DFT results

crystal; space group; system; method; remark; largest single-site spin moment (m_max) [μ_B]
Sr2SnO4; P42/ncm; Mo substituting for Sn, 1 in 4; DFT (r2SCAN); doubtful: differences from other cells or methods may come from unequal k-meshes, smearings or other settings; 1.205
monoclinic manganese tin selenide (MnSnSe4); P2/m; atomically thin sheet, 2 ML; hybrid DFT (HSE06); -; 3.760